DFT results

At the scalar-relativistic r²SCAN level, the barium–osmium neutral-atom pair in isolation (lowest electronic state found) shows a ΔE from the lowest to the next-lowest electronic configuration found at R = 0.45 Å of 0.88 eV, a ΔE from the lowest to the next-lowest electronic configuration found at R = 0.5 Å of 0.03 eV, a ΔE from the lowest to the next-lowest electronic configuration found at R = 0.6 Å of 0.03 eV, a ΔE from the lowest to the next-lowest electronic configuration found at R = 0.8 Å of 0.44 eV, a ΔE from the lowest to the next-lowest electronic configuration found at R = 0.9 Å of 0.69 eV and a ΔE from the lowest to the next-lowest electronic configuration found at R = 1 Å of 0.67 eV.